Simulation summary

Task: estimate the DFT-PBEsol result for the band of the O-H stretch of weakly hydrogen-bonded OH bonded to two Al (3 modes per cell) at the reacting site after the step O-H* + HfI4 → O-HfI3* + HI on hydroxylated alpha-Al2O3 (0001) carrying 15.3 × 10¹⁴ bridging OH/cm² (1.4 nm² supercell) (remark: not checked against measurements; the product may have lower forms; rough, from few k-points).
Answer: IR intensity per cell summed over both in-plane directions 730 km/mol

Task: estimate the r2SCAN+rVV10 result for CO on a GaN(0001) slab with 75% as many Cl as top Ga atoms (0.95 intact molecules per nm²) (remark: distant slab atoms move, so it may depend on the cell's size; the slab has an unscreened polarization field).
Answer: E_def,surf 0.75 eV, deformation energy of the adsorbate 0.00 eV, adsorbate-surface interaction energy E_int at the adsorbed geometry -1.01 eV, nonlocal dispersion contribution to the adsorption energy -0.16 eV, zero-point energy change upon adsorption (ΔZPE) 0.07 eV and ω_max of the adsorbate (harmonic) 2219 1/cm

Q: What does ωB97M-V//r2SCAN+rVV10 give for the ligand transfer Cl* + H(Me2amd) → Me2amd* + HCl (Me2amd = N,N'-dimethylacetamidinate), which hands Me2amd to a top Hf atom (originally bonded to 4 O and 3 Cl) on Cl-terminated m-HfO2(-111) (9.2 Cl nm⁻²) (surface unit cell of 1.31 nm²) (remark: r2SCAN+rVV10 missed its lab check on barriers; a far lower form of the product probably exists; a lower path may exist; a surface atom is also pulled from its site; includes the strain of a crowded layer; the saddle may be that of another motion)?
A: The reverse activation energy from the adsorbed products is 0.20 eV.

Task: estimate the r2SCAN ΔSCF on r2SCAN+rVV10 geometries result for a surface Ta atom (bonded to 5 N, and to O of the adsorbate; 0.4 Å below the adsorbate-free surface's top heavy atom) beside reacted SiMe3(OMe) (split into C3H9Si (on N) and CH3O (on Ta)) on bare cubic TaN(100), distorted (coverage 0.65 per nm²) (remark: its lab check passed, but had no case like this; the thin slab distorts; the surface is metastable, as it has a lower form; the slab is probably too thin, so it may be 0.4 eV off; its calibration, in a metal, may not carry over; other products may be lower).
Answer: Ta 4f7/2 binding energy (referenced to the Fermi level, calibrated to one measured line) 24.26 eV

Task: estimate the ωB97M-V/SMD//B3LYP-D4 with no outer waters result for [Sn(HPO4)(OH)(H2O)]− in water (distorted trigonal pyramidal, singlet, ligand bound by 1 phosphoryl O, protonated at phosphoryl O; ligand, in any protonation state: phosphate).
Answer: Wiberg bond order of the Sn–O bond to the ligand's phosphoryl group 0.52, WBI of the Sn–O(hydroxide) bond 0.60 and Sn–OH2 Wiberg bond index 0.33

Task: estimate the BEEF-vdW on rev-vdW-DF2 geometries result for an ordered monolayer of the amine C12H27N (R-NH2 → RNH2*, R = dodecyl) on unmodified RuO2 (110) surface (remark: this kind of calculation missed its lab check; r2SCAN+rVV10's magnetism here may be an artefact; at one density or more, not every molecule is bonded to the surface; at one density or more, without spin, though the layer may be magnetic).
Answer: SAM packing density with the lowest energy per adsorbate (2.55 vs 3.4 vs 5.1) 2.55 molecules/nm²

Task: estimate the PBE0-D3(BJ)//ωB97X-D3(BJ) result for the gas-phase protolysis Ta(CH3)3Cl2 + CH3OH → Ta(CH3O)(CH3)3Cl + HCl (remark: the same calculation in ωB97M-V missed its lab check on activation energies).
Answer: enthalpy of activation at 298 K (singlet pathway, from separated reactants) 15.9 kJ/mol

Task: estimate the DD-r2SCAN result for C on the La site in hexagonal lanthana (P-3m1) (total magnetic moment 1 μB for q = -2 and 2 μB for q = -3, metastable configuration at q = -2) (remark: one charge is never the lowest (negative U); the same atoms are lower as another defect; one vibration describes it poorly; such values missed their lab check).
Answer: Huang–Rhys factor in charge state -2, starting from the geometry of charge state -3 45, effective vibrational quantum ħΩ at charge -2 along the generalized coordinate Q between charge states -2 and -3 26 meV, Huang–Rhys factor in charge state -3, starting from the geometry of charge state -2 32 and effective vibrational quantum ħΩ at charge -3 along the generalized coordinate Q between charge states -2 and -3 35 meV

Task: estimate the r2SCAN+rVV10 result for (benzene)(1,3-cyclohexadiene)ruthenium adsorbed on bare W(110) (0.88 intact molecules per nm²) (remark: partly dissociated, with a bond stretched by over 18%).
Answer: q_ads (Bader, net) -2.32 e and Δφ upon adsorption -1.40 eV

Q: What does r2SCAN ΔSCF on r2SCAN+rVV10 geometries give for a surface Ru atom (bonded to H and 12 Ru; 2.1 Å below the adsorbate-free surface's top heavy atom; one of 3 alike) beside intact adsorbed SiH3(NEt2) on Ru(0001), with a full layer of H in fcc hollows (coverage 0.99 per nm²) (remark: its lab check passed, but had no case like this)?
A: The Ru 3d5/2 binding energy (referenced to the Fermi level, calibrated to one measured line) is 280.05 eV, the ΔBE(Ru 3d5/2) vs. the substrate peak is 0.05 eV, the initial-state component of the Ru 3d5/2 binding energy shift with respect to the substrate line is 0.08 eV and the Ru 3d5/2 final-state shift vs. the substrate line is -0.03 eV.

Task: estimate the LAK on r2SCAN geometries result for a Zn atom (bonded to 4 O; 3.88 Å from the defect) at interstitial H (charge -1; as a hydroxyl; nearest metals Ga at 2.3 Å, Zn at 2.3 Å, Zn at 2.6 Å, Zn at 2.7 Å and Zn at 2.8 Å) in amorphous phase of In-Ga-Zn-O with 1:3:6 cation stoichiometry (remark: such values missed their lab check; a learned potential made the glass; metals trap two of the electrons, and in HSE06 such forms are almost never as stable as charge +1; the sign means little, as η is near 1).
Answer: ⁶⁷Zn quadrupolar coupling constant C_Q 21.2 MHz

Task: estimate the r2SCAN on r2SCAN+rVV10 geometries result for the adsorbed product of the step O-H* + BBr3 → O-BBr2* + HBr on hydroxylated α-cristobalite SiO2(101) (single silanols, 4.9 OH/nm²) (θ = 0.61 nm⁻²) (remark: the product may have lower forms).
Answer: adsorbate-induced vacuum level shift relative to the adsorbate-free surface 0.12 eV